When CsRbSn2I6 [P4/mmm] (at 2 GPa) is calculated with PBEsol, the cell volume per atom is 42 Å^3/atom. When thortveitite-type Y2Si2O7 (-1% (100) biaxial strain) is calculated with PBE, the theoretical energy band gap is 4.9 eV. When ZnGa2S2Se2 [Cmm2] is calculated with SevenNet-0+D3(BJ) (machine-learned potential), the K_0 is 48 GPa. When WMo [Ama2] (+2.4% uniaxial strain along [010]) is calculated with EAM (force field), the cell volume per atom is 17 Å^3/atom.